Computed values

beta-gallium oxide, O_i-Sn_Ga complex, charge 0, spin 1/2, on the Ga site with 6 O at a mean 2.00 Å, about C1 symmetry, nucleus: Ga with 6 O at 1.86 to 2.20 Å, 3.37 Å from the atom with the most spin
functional: PBEsol on HSE06 geometries
remark: this charge is never the stable one
⁶⁹Ga nuclear quadrupole coupling eQV_zz/h: -23.8 MHz
integrated spin magnetization in the atom's Voronoi volume: -0.001 electrons

wurtzite GaN [P63mc], Pt on Ga's site, charge +2, spin 1/2, about Cs symmetry, nucleus: Ga with 4 N at 1.92 to 2.01 Å, 3.28 Å from the atom with the most spin, mean of 2 alike
functional: HSE
⁶⁹Ga nuclear quadrupole coupling eQV_zz/h: 24.8 MHz
electric field gradient asymmetry parameter: 0.11
integrated spin magnetization in the atom's Voronoi volume: 0.005 electrons
Ns↑ − Ns↓ in the atom's PAW sphere: 0.001 electrons
p-projected spin magnetization within the atom's PAW sphere: 0.003 electrons
d-orbital spin population in the atom's PAW sphere: 0.002 electrons